Calculated properties

Q: What does HSE06 give for Ni incorporated on the Si sublattice (Ni_Si) in 3C-SiC [F-43m] (3C polytype, charge 0, spin 1, about Cs symmetry, nucleus: Si with 4 C at 1.88 to 1.90 Å, 3.1 Å from the atom with the most spin, mean of 2 alike) (remark: the isotropic part lacks core polarization)?
A: The eigenvalue of A(²⁹Si) closest to zero is -7.44 MHz, the ²⁹Si principal hyperfine coupling constant (intermediate in magnitude) is -8.06 MHz and the largest-magnitude principal value of the ²⁹Si hyperfine tensor is -9.33 MHz.

Q: What does HSE06 give for an Au–Na defect pair (Au_Si–Na_i) in Si (charge -1, spin 1/2, about C1 symmetry, nucleus: Si with 3 Si at 2.34 to 2.42 Å, 1 Au at 2.50 Å and 1 Na at 2.77 Å, with the most spin) (remark: the isotropic part lacks core polarization)?
A: The eigenvalue of A(²⁹Si) closest to zero is -175 MHz, the ²⁹Si principal hyperfine coupling constant (intermediate in magnitude) is -176 MHz and the largest-magnitude principal value of the ²⁹Si hyperfine tensor is -272 MHz.